First-principles data

When Ca8CdTl2 (space group C2/m) is calculated with r2SCAN, the V/N is 33.5 Å^3/atom.